{"formula": "bare m-HfO2(-111)", "case": "reaction ZrCp(NMe2)3 → Zr(C5H5)(NMe2)2* + NMe2* (dissociative adsorption), 1.31 nm² simulation cell", "xc": "ωB97M-V//r²SCAN+rVV10", "remark": "not checked against measurements; a more strongly bound state lies off this path", "binding energy before reaction (negative if bound) [eV]": -3.16}
{"formula": "germanium (100) surface in the 2×1 reconstruction with one bromine atom at each end of every dimer", "case": "etch step (*Ge)2(*GeBr)GeBr + NH3(g) → (*Ge)2(*GeBr)Ge(NH2) + HBr(g) (NH3 replacing Br), lateral cell size: 1.28 nm²", "xc": "HSE06-D3(BJ)//r²SCAN+rVV10 with a CCSD(T) cluster correction", "remark": "not checked against measurements", "binding energy of the reactant to the surface (negative if bound) [eV]": -0.12, "ΔE (separated reactants → separated products) [eV]": 0.78, "energy of the adsorbed products relative to the separated reactants [eV]": 0.53, "desorption energy of the gas-phase product [eV]": 0.24}
{"formula": "amorphous SiO2 with 4.1×10¹⁴ F atoms/cm²", "case": "ligand transfer F* + HBr → Br* + HF, which hands Br to a top Si atom (originally bonded to 3 O and 1 F), in-plane supercell area: 1.45 nm2", "xc": "RPBE//r²SCAN+rVV10", "remark": "not checked against measurements; one patch of a glass that a learned potential made; the surface is metastable, as it has a lower form", "initial-state adsorption energy E_ads (negative values indicate binding) [eV]": 0.24, "ΔE_rxn (separated reactants → separated products) [eV]": 0.59, "reaction energy before product desorption, relative to the separated reactants [eV]": 0.62, "desorption energy (E_des) of the gas-phase product [eV]": -0.03}
{"formula": "H-covered GaP(001)-2×2", "case": "reaction Ga(C2H5)3(g) + H* → Ga(C2H5)2* + C2H6(g) (exchange with a surface group; the molecule's C atom bonds to the surface group's H atom, and the rest of the molecule stays on the surface) at a surface P atom, one H on each dimer, 1.18 nm² cell", "xc": "ωB97M-V//r²SCAN+rVV10", "remark": "not checked against measurements", "binding energy before reaction (negative if bound) [eV]": -1.27, "ΔE_rxn from the separated reactants to the separated products [eV]": -1.48, "reaction energy ΔE, separated reactants → adsorbed products (before desorption) [eV]": -1.50}
{"formula": "otherwise H-covered Si(001)-2×1", "case": "reaction Si3H8(g) → Si3H7* + H* (dissociative adsorption) at neighbouring atoms of two dimers in one row (bare Si and bare Si), 2.36 nm² cell", "xc": "RPBE//r²SCAN+rVV10", "remark": "not checked against measurements", "binding energy before reaction (negative if bound) [eV]": 0.28, "E_rxn (product vs. separated reactants) [eV]": -1.94}
{"formula": "hydroxylated (010) surface of β-Ga2O3 with terminal and bridging OH densities of 5.8 and 5.8 nm⁻², respectively", "case": "reaction O-H* + Sn(iPr)(NMe2)3 → O-Sn(iPr)(NMe2)2* + HNMe2 (first ligand exchange), 1.37 nm² simulation cell", "xc": "rev-vdW-DF2//r²SCAN+rVV10", "remark": "not checked against measurements", "binding energy before reaction (negative if bound) [eV]": -1.27, "ΔE_rxn from the separated reactants to the separated products [eV]": -1.24, "best-site reaction energy including product desorption, from separated reactants to separated products (best of the sites found) [eV]": -1.08, "reaction energy ΔE, separated reactants → adsorbed products (before desorption) [eV]": -1.57, "E_des of the gaseous product [eV]": 0.33}
{"formula": "(010) YF3 surface", "case": "ligand transfer F* + Si(CH3)4 → CH3* + SiF(CH3)3, which hands CH3 to a top Y atom (originally bonded to 8 F), in-plane supercell area: 1.66 nm2", "xc": "ωB97M-V//r²SCAN+rVV10", "remark": "not checked against measurements", "initial-state adsorption energy E_ads (negative values indicate binding) [eV]": -0.45, "ΔE_rxn (separated reactants → separated products) [eV]": 1.27, "reaction energy before product desorption, relative to the separated reactants [eV]": 0.49, "desorption energy (E_des) of the gas-phase product [eV]": 0.78}
{"formula": "fluorinated ZnO(10-10) in the wurtzite structure, 11.9×10¹⁴ F/cm²", "case": "ligand transfer F* + SnCl2 → Cl* + SnFCl, which hands Cl to a top Zn atom (originally bonded to 4 F and 1 O), in-plane supercell area: 1.34 nm2", "xc": "r²SCAN+rVV10", "remark": "not checked against measurements; the surface is metastable, as it has a lower form", "initial-state adsorption energy E_ads (negative values indicate binding) [eV]": -1.49, "ΔE_rxn (separated reactants → separated products) [eV]": -0.34, "reaction energy before product desorption, relative to the separated reactants [eV]": -1.94, "desorption energy (E_des) of the gas-phase product [eV]": 1.60}
{"formula": "β-Si3N4(0001) (NH2: 6.0 nm⁻², NH: 6.0 nm⁻²)", "case": "etch step (*N)2(*NH)SiBr + H2O(g) → (*N)2(*NH)Si(OH) + HBr(g) (H2O replacing Br), lateral cell size: 1.50 nm²", "xc": "r²SCAN+rVV10", "remark": "not checked against measurements", "binding energy of the reactant to the surface (negative if bound) [eV]": -0.55, "ΔE (separated reactants → separated products) [eV]": 0.01, "ΔE on going from isolated reactants to isolated products at the preferred site among those tested [eV]": -0.34, "energy of the adsorbed products relative to the separated reactants [eV]": -0.46}
{"formula": "hydroxylated rutile SnO2(110) at terminal and bridging OH coverages of 4.7 and 4.7 per nm²", "case": "reaction O-ZnEt* + H2O → O-Zn(OH)* + C2H6 (co-reactant's ligand exchange; following O-H* + ZnEt2 → O-ZnEt* + C2H6; the grafted Zn is bonded to one O and one OH of the surface), 1.29 nm² simulation cell", "xc": "RPBE//r²SCAN+rVV10", "remark": "not checked against measurements; sensitive to the slab's thickness", "binding energy before reaction (negative if bound) [eV]": -0.27, "best-site reaction energy including product desorption, from separated reactants to separated products (best of the sites found) [eV]": -0.45}
{"formula": "hydroxylated α-Al2O3(0001) slab carrying 5.1 terminal OH and 5.1 bridging OH groups per square nanometre", "case": "reaction O-H* + Si2Cl6 → O-Si(SiCl3)Cl2* + HCl (first ligand exchange; SiCl3 = trichlorosilyl), computational cell spanning 1.37 nm^2", "xc": "rev-vdW-DF2//r²SCAN+rVV10", "remark": "not checked against measurements", "initial-state adsorption energy ΔE_ads (negative if energetically favourable) [eV]": -0.46, "ΔE_rxn (separated reactants → separated products) [eV]": -0.70, "final-state energy with the by-product desorbed, referenced to the isolated reactants (best site found) [eV]": -0.78, "ΔE (separated reactants → adsorbed products, before desorption) [eV]": -0.94, "desorption energy E_des of the gaseous product [eV]": 0.23}
{"formula": "clean InP(110)", "case": "reaction Zn(C2H5)2(g) → ZnC2H5* + C2H5* (dissociative adsorption; ZnC2H5 goes to the P atom and C2H5 to the In atom) at two bonded surface atoms (bare In and bare P), 1.47 nm² cell", "xc": "HSE06-D3(BJ)//r²SCAN+rVV10", "remark": "not checked against measurements", "initial-state adsorption energy ΔE_ads (negative if energetically favourable) [eV]": -1.16, "energy change on forming the product from the separated reactants [eV]": -1.67}